Task: estimate the LAK on r2SCAN geometries result for a Zn atom (bonded to 4 O at 1.89 to 2.10 Å) in amorphous In-Ga-Zn-O (In:Ga:Zn = 4:2:3) (quenched structure 3, no defects) (remark: such values missed their lab check; a learned potential made the glass).
Answer: ⁶⁷Zn C_Q -25.7 MHz

Task: estimate the HSE06 ΔSCF on r2SCAN geometries result for a Ga atom (neighbours O at 1.83, 1.85, 1.88 and 1.88 Å; nearest metal Ga at 2.87 Å; 2.8 Å from the defect) at interstitial H (charge +1; as a hydroxyl; nearest metals Ga at 2.4 Å, In at 2.7 Å, Ga at 2.8 Å, Ga at 3.0 Å and In at 3.2 Å) in amorphous In-Ga oxide (In:Ga = 2:1) (remark: not checked against measurements; a learned potential made the glass; without the cell's charged background, about 0.2 eV higher per unit of positive charge).
Answer: Ga 2p chemical shift in binding energy, referenced to the average of all Ga sites in the defect-free film 0.13 eV

Task: estimate the r2SCAN ΔSCF on r2SCAN+rVV10 geometries result for a C atom (in C2H5S; bonded to 3 H and C) of reacted EtSH (split into C2H5S (on Hf) and H (on O)) on pristine monoclinic HfO2(-111) (θ = 0.76 nm⁻²) (remark: not checked against measurements; other products may be lower).
Answer: shift in carbon 1s binding energy from that of C bonded to 3 H and C in ethyl mercaptan vapor -1.03 eV, initial-state part of the C 1s shift (relative to C bonded to 3 H and C in gaseous EtSH) 0.29 eV and final-state (screening) part of the C 1s shift (relative to C bonded to 3 H and C in gaseous EtSH) -1.32 eV

Q: What does ωB97M-V//ωB97X-D3(BJ) give for gaseous Ru(CH3NC(CH3)NCH2)(Me-amd)(CO)2 (Me-amd: N,N'-dimethylacetamidinate)?
A: The ground-state spin multiplicity (2S+1) is 2.

Task: estimate the r2SCAN on HSE06 geometries result for N on O's site next to a vacancy of O in HfSiO4 [I41/amd] (charge +2, spin 1/2, about Cs symmetry, nucleus: Hf with 6 O at 2.04 to 2.32 Å and 1 N at 2.20 Å, 2.2 Å from the atom with the most spin) (remark: the isotropic part lacks core polarization).
Answer: ¹⁷⁷Hf isotropic hyperfine parameter a_iso -27.4 MHz and axial part (A∥ − A_iso)/2 of the ¹⁷⁷Hf hyperfine tensor -1.48 MHz

Task: estimate the RPBE//rev-vdW-DF2 result for the elementary step SiHCl3* → SiCl3* + H* at the Co/Si-terminated (110) surface of CoSi2 (remark: it probably has a faster way to split; no saddle was found on the path; the top lies below the separated reactants or products).
Answer: top of the proposed energy profile, with the gas-phase reactant as the zero of energy 0.13 eV

Q: What does r2SCAN+rVV10 give for a Si atom (in C6H16NSi; bonded to 2 H and N, and to 3 Mo of the surface) of reacted SiH3(NiPr2) (split into C6H16NSi (on Mo) and H (on Mo)) on bare Mo(110) (coverage 0.89 per nm²) (remark: other products may be lower)?
A: The min. Si-H bond distance is 1.70 Å, the longest Si–H bond length is 1.71 Å, the bond distance R(Si–N) is 1.70 Å, the shortest Si–Mo bond length to the surface is 2.49 Å, the longest adsorbate–surface Si–Mo bond is 2.53 Å and the vertical position with respect to the top non-H surface atom prior to adsorption is 1.9 Å.

Task: estimate the PBE0-D3(BJ) result for the gas-phase reaction W(OEt)6 → W(OH)(OEt)5 + C2H4 (remark: not checked against measurements).
Answer: single-step enthalpy barrier at 298 K 257.1 kJ/mol and entropy change from reactants to transition state at 298 K and 1 bar, one step 12 J/(mol K)

Task: estimate the RPBE result for pseudomorphic Zr/c-TaN(100) with a clean substrate surface (remark: the same calculation in r2SCAN+rVV10 missed its lab check on wetting; depends on the slab's thickness, as the crystal is unstable; a soft, vacancy-free slab, unlike the real crystal; the slab's layers can slide, which moves energies by 0.2 eV).
Answer: ΔE_f (ML 1) per atom vs. unstrained bulk metal, negative for wetting -0.38 eV, formation energy per atom of monolayer 2 relative to the unstrained bulk metal 0.23 eV, difference in surface energy between the 1 ML-covered and clean substrate, film atoms referenced to the bulk metal -0.64 J m-2 and E_b per atom at 1 ML vs. free atoms (positive = bound) 6.04 eV

Task: estimate the ωB97X-D3(BJ) result for gaseous AgCl(CO)⁻ (doublet, anion of: carbonylchlorosilver).
Answer: zero-point energy 0.176 eV

Q: What does PBEsol + Landauer transport give for the hcp Ru(0001) / Mo-terminated W5Si3-type Mo5Si3(110) junction (bottom-to-top order, 16:3 surface-cell match, maximum strain 1.3%, 9° twist between close-packed rows of successive crystals) (remark: the same calculation in r2SCAN missed its lab check on sharp joins of pure metals; an idealized interface; may not be converged; a lower structure may exist)?
A: The specific resistance is 2.08 fΩ m², the mean electron reflection probability for incidence from the lower Ru is 82.8 %, the R̄ for electrons incident from the upper Mo5Si3 is 37.6 % and the Landauer conductance divided by cross-sectional area is 0.2893 ×10¹⁵ S/m².

Q: What does optB88-vdW//rev-vdW-DF2 give for the NH2* → NH* + H* step on the Si-terminated IrSi(011) slab (axes b < a < c) (remark: the same calculation in rev-vdW-DF2 missed its lab check)?
A: The activation barrier relative to the adsorbed reactant is 1.72 eV.

Task: estimate the r2SCAN on r2SCAN+rVV10 geometries result for an N atom (in C4H12N2Sn; bonded to 2 C and Sn; accepting an H bond from O) of the adsorbed product of the step O-H* + O-Sn(NMe2)3* → (O)2Sn(NMe2)2* + HNMe2 (earlier: Sn(NMe2)4 binds at O-H and loses NMe2 as HNMe2) on OH-terminated amorphous SiO2 (4.1 OH nm⁻²) (θ = 0.69 nm⁻²) (remark: one small patch, and a learned potential made the glass; the surface is metastable, as it has a lower form; the product may have lower forms).
Answer: Bader charge on N in the ground state -1.23 e, N Bader charge (core-hole state, incl. hole charge) -1.16 e and screening electrons gained by the adsorbate with the core hole (Bader count, which overstates charge transfer) 0.19

Task: estimate the transition-state theory on r2SCAN+rVV10 with RPBE's prefactor result for a single Ru adatom on Co(0001) with Ru in a quarter of its top layer (remark: not checked against measurements; the added element's arrangement is assumed).
Answer: rate constant k_hop(25 °C) per path, easiest direction 1600 s⁻¹, rate constant k_hop(100 °C) per path, easiest direction 110000 s⁻¹, rate constant k_hop(250 °C) per path, easiest direction 1.3e+07 s⁻¹ and rate constant k_hop(400 °C) per path, easiest direction 1.9e+08 s⁻¹

Q: What does HSE06 on r2SCAN geometries give for an O atom (bonded to 1 In and 3 Zn at 1.95 to 2.22 Å) in amorphous In-Zn oxide (In:Zn = 1:3) (defect-free, quenched sample 1) (remark: such values missed their lab check; a learned potential made the glass)?
A: The ¹⁷O quadrupolar coupling constant C_Q is 1.99 MHz.

Task: estimate the ωB97M-V//ωB97X-D3(BJ) result for the gas-phase dissociative ionization e⁻ + HfF4(C2H4) → HfF4 + C2H4⁺ + 2 e⁻ (remark: not checked against measurements).
Answer: thermochemical reaction threshold ΔE(0 K) 10.60 eV